A (111)-oriented surface of Os1 Ru1 W1 [Cmcm, #63] was studied in DFT-r2SCAN, where its work function equals 4.93 eV.

Within perturbation theory (r2SCAN), Ga1 In1 K2 Sn4 [Cc, #9] (temperature: 600, bands: hse06, carriers: holes, doping: 19) is found to have an electronic permittivity, as AMSET was given it of 20.4.